Simulation summary

Task: estimate the DFT-LDA result for MgCdAlGa3Se8 [No. 160].
Answer: volume 22.4 Å^3/atom

Task: estimate the SevenNet-0 (machine-learned potential) result for HfZr3Se8 [No. 38].
Answer: volume 23.8 Å^3/atom

Q: What does SevenNet-0 (machine-learned potential) give for Hf4Ni7Ge6 [No. 229] ((001) in-plane biaxial strain of +1.5%)?
A: The volume is 14.6 Å^3/atom.

Task: estimate the DFT (PBEsol) result for TaZrTi2Si8 [No. 38].
Answer: volume 14.7 Å^3/atom

Task: estimate the DFT (PBEsol) result for La2MnFeO6 [No. 148] (under uniaxial strain of +2% in the [0001] direction) (remark: not the ground state).
Answer: volume 11.7 Å^3/atom

Task: estimate the DFT (PBEsol) result for Ge5Si2C3 [No. 8] (under an applied pressure of 8 GPa).
Answer: volume 13.1 Å^3/atom

Task: estimate the EAM (force field) result for Co2AgCu [No. 187].
Answer: volume 13.0 Å^3/atom

Q: What does r2SCAN meta-GGA give for wurtzite GaSb [P63mc] (-1% uniaxial strain along [11-20]) (remark: doubtful: the cell may not be fully relaxed)?
A: The volume is 28.6 Å^3/atom.